{"compound": "TaWMo3P5", "space_group": "P3m1", "system": "neutral Mo vacancy (site 1 of 3), 30-atom cell", "method": "LDA", "average outward relaxation of the first-neighbor shell around the defect [Å]": -0.086, "maximum atomic displacement in the host lattice [Å]": 0.090}
{"compound": "Si2As2O(010) slab", "space_group": "Cmc21", "system": "6.3 Å thin film", "method": "PBEsol", "avg. NN distance r_NN [Å]": 1.950, "z_max − z_min of the slab's atomic positions [Å]": 3.082, "shortest interatomic contact [Å]": 1.671}
{"compound": "CGe4Si7", "space_group": "Cm", "system": "Ga substituting for Ge (next to 2 Ge and 2 Si), 8.33% Ga", "method": "PBEsol", "average DOS within approximately ±0.4 eV of the Fermi level [states/eV per atom]": 0.132}
{"compound": "CrNaSSe(11-20) slab", "space_group": "R3m", "system": "7.4 Å thin film", "method": "PBE", "surface energy [J/m2]": 0.66}
{"compound": "CsCl (cesium chloride)", "system": "(001) slab, film thickness ~11 Å", "method": "rSCAN", "valence band maximum below the vacuum level [eV]": 6.12}
{"compound": "Ga6Te5Se", "system": "sheet", "method": "r²SCAN", "remark": "doubtful", "CBM depth below vacuum [eV]": 3.75}
{"compound": "double perovskite barium magnesium tungstate", "space_group": "Fm-3m", "method": "BLYP", "calculated bandgap energy [eV]": 2.75}
{"compound": "ilmenite-type lithium tantalate", "method": "PBEsol", "remark": "doubtful", "conduction-band effective mass [m_e]": 2.81}